Computed values

Within DFT (r2SCAN), a symmetric Σ5 [001] tilt grain boundary on the (310) plane of CsCl-type NiAl containing Zn in place of Al (solute coverage 1.29 atoms/nm²) (remark: not checked against measurements) is found to have a segregation energy at the most favorable site relative to the corresponding bulk NiAl site, negative if segregating of -0.33 eV.